Computed values

Crystal  Space group  Method  Result  experimental value
triclinic CaFeP$_2$O$_7$  P-1  r2SCAN+U  largest spin magnetic moment in an atom-centered sphere 3.50 μ_B  -
tetragonal Cs$_3$MnBr$_5$  I4/mcm  r2SCAN+U+rVV10  ΔE$_{hull}$ 13 meV atom⁻¹; ρ 4.10 g/cm^3  density = 3.95 g/cm³ (Cs3CoCl5 type, X-ray density, X-ray powder diffraction)